Simulation summary

With MVS, we obtain for Cs1 K1 S1 (P4/nmm, #129) a theoretical direct band gap of 3.370 eV.
Calculations on Ba2Sb2S5 (P21/c) with GGA-PBEsol yield a volume of 27.4 Å3/atom.
With GGA-PBEsol, we obtain for Bi1 Ru1 V1 (F-43m, #216) a compression modulus of 159 GPa.
With r2SCAN meta-GGA, we obtain for Nb1 Ta3 W2 (P4/mmm, #123) an E$_{form}$ of -0.06 eV atom⁻¹.
With HSE06 hybrid DFT, we obtain for Mg3 S3 Te1 Zn1 (R3m, #160) an E$_{form}$ of -1.24 eV atom⁻¹.
With GGA-PBEsol, we obtain for Cs2 F6 Na1 Rh1 (Fm-3m, #225) a lowest zone-centre optic mode frequency (negative when imaginary) of 72.43 cm⁻¹, a mean electronic dielectric constant ε$_∞$ of 2.623, a n$_∞$ (orientational average) of 1.620 and a Δn (n$_e$ − n$_o$) of 0.000.
Calculations on Ag1 Li1 Te1 (P-6m2, #187) with DFT-LDA yield an E$_{form}$ of -0.34 eV atom⁻¹.
With M06-SX, we obtain for As3 Ga1 In2 (Imm2, #44) a theoretical E$_g$ of 0.67 eV.
Calculations on La1 Pd2 Sr1 (P4/mmm, #123) with PET-MAD-S 1.6 (machine-learned potential) yield a stiffness matrix element C44 of 11.48 GPa, a polycrystalline Poisson's ratio ν (Hill average) of 0.344, a longitudinal sound speed in the polycrystalline material of 3.219 km s⁻¹, a polycrystalline transverse sound velocity of 1.569 km s⁻¹ and a Debye temperature from elastic constants of 179.4 K.
Calculations on BeZn3Se2STe (Cm) with HSE06 hybrid DFT yield a theoretical E$_g$ of 2.38 eV.
With r2SCAN meta-GGA, we obtain for LaAgCuZn3 (Amm2) a near-Fermi-level density of states (DOS, window half-width ≈ 0.4 eV) of 0.471 states/eV per atom.
With GGA-PBEsol, we obtain for Be1 Se2 Zn1 (P-4m2, #115) a static dielectric constant ε$_0$ of 9.1.